Simulation summary

| Compound | System | Theory | Remark | Result |
|---|---|---|---|---|
| layered hexagonal Al₀.₇₅Sc₀.₂₅N (layers constrained to be planar) co-doped with 4.17% Mg on the cation sublattice and 4.17% O on the anion sublattice | stress-free, one quasi-random Al34Sc12Mg2N46O2 cell | DFT (r2SCAN) | not checked against measurements | unit-cell edge length a 3.402 angstrom; cell parameter c 4.275 angstrom |
| a-GaZnO (Ga:Zn = 5:1) | Ga atom (bonded to 4 O; 3.07 Å from the defect) at an O vacancy holding two H (charge +2; as one H on metal and a hydroxyl; the missing O was bonded to 3 Ga; nearest metals Ga at 1.8 Å, Ga at 1.9 Å, Ga at 2.2 Å, Ga at 3.4 Å and Ga at 3.7 Å) | DFT (r2SCAN) | such values missed their lab check; a learned potential made the glass | C_Q (e²qQ/h) of ⁷¹Ga -23.4 MHz; η_Q 0.79 |